gallium zinc oxide (amorphous, 5 Ga per 1 Zn), O atom (bonded to 2 Ga and 1 Zn; 3.33 Å from the defect) at an O vacancy holding one H (charge -1; as H on metal; the missing O was bonded to 3 Ga; nearest metals Ga at 1.9 Å, Ga at 2.0 Å, Ga at 2.5 Å, Ga at 2.9 Å and Zn at 3.0 Å); HSE06 on r2SCAN geometries (remark: such values missed their lab check; a learned potential made the glass; metals trap two of the electrons; includes a lasting rearrangement of the glass); nuclear quadrupole coupling constant C_Q of ¹⁷O: 5.84 MHz
indium gallium oxide (amorphous, 1 In per 5 Ga), O atom (bonded to 4 Ga at 1.96 to 2.19 Å), defect-free quenched configuration #3; r2SCAN (remark: such values missed their lab check; a learned potential made the glass); nuclear quadrupole coupling constant C_Q of ¹⁷O: -2.07 MHz; electric-field-gradient (EFG) asymmetry η: 0.29